According to hybrid DFT (HSE06), Ga4B2As3Sb3 (P3m1) has an average volume per atom of 22.7 Å^3/atom. At the HISS level, nickel tungsten boride (NiWB2) (Pm) shows an average volume per atom of 9.1 Å^3/atom.